| compound | symmetry | system | functional | remark | result |
|---|---|---|---|---|---|
| pyrochlore Mn2Sb2O7(210) slab | - | - | r²SCAN+U | perhaps lowered by a distortion | surface formation energy 1.15 J/m^2 |
| Ru3Th2La | Pmmn | - | r²SCAN | - | formation energy -0.39 eV per atom |
| Hf10InLa6Se6S20 | C2/m | - | r²SCAN | - | magnetic moment per atom 0.00 Bohr magnetons per atom |
| Hf9Rb2N12(0001) slab | P31m | - | r²SCAN | - | surface formation energy 0.27 J/m^2 |
| kesterite SnBeCu2Se4(110) slab | - | - | r²SCAN | may be polar | surface formation energy 0.50 J/m^2 |
| AlGa5Ta2 | P21 | - | r²SCAN+rVV10 | - | formation energy -0.27 eV per atom |
| W2CuN3 | P63/mmc | - | r²SCAN | - | shear elastic modulus 111 GPa; Young modulus 296 GPa |
| CsPb2BiSe2S2 | R-3m | neutral Pb vacancy | r²SCAN+rVV10 | - | vacancy-induced change in total magnetic moment 0.00 Bohr magnetons |
| orthorhombic NbO5P | - | - | r²SCAN | - | ρ 3.32 g/cm3; energy relative to competing phases -40 meV/atom; cohesive energy (E_coh) 6.13 eV per atom |
| Ni3V | P63/mmc | - | r²SCAN | - | bulk modulus 233 GPa |
| Pd2MgAs | Pnma | - | r²SCAN | - | shear elastic modulus 36 GPa; Young modulus 98 GPa |
| AlSbO3 | R-3 | - | HSE06+D3 | - | volume 13.3 A^3/atom |
| BaCaO4 | P-1 | - | PBE0 | - | formation energy -1.91 eV per atom |
| Ga2HgSe2 | R-3m | - | HSE | - | calculated band gap 1.70 eV |
| SnCdRhLi | F-43m | - | r²SCAN+rVV10 | - | bulk modulus 109 GPa |
| Ir2Si3Se3(10-14) slab | R-3 | - | r²SCAN+rVV10 | - | surface formation energy 1.38 J/m^2 |
| MgCs2GeTe2S2 | P-421m | - | HSEsol | - | formation energy -0.96 eV per atom |
| Hf2MgCaO6(100) slab | P42/nmc | - | r²SCAN | perhaps lowered by a distortion | surface formation energy 1.93 J/m^2 |
| Ac2Si2S7 | P-1 | - | HSE | - | calculated band gap 3.54 eV |
| NaCo2O4 | P21/m | - | r²SCAN+U+rVV10 | - | magnetic moment per atom 0.00 Bohr magnetons per atom |
| Be6Zn4Ge3Si7N20 | Pc | - | HSE | - | calculated direct gap Eg^dir 5.57 eV; ρ 4.48 g/cm3; energy relative to competing phases 41 meV/atom |
| Sn5Pt3Mg | Imm2 | - | GGA-PBEsol | - | magnetic moment per atom 0.00 Bohr magnetons per atom |
| Zr3Sr2Ba2O8Se2 | I4/mmm | - | r²SCAN | - | magnetic moment per atom 0.00 Bohr magnetons per atom |
| ScH2I | P21/m | - | r²SCAN | - | calculated band gap 1.79 eV |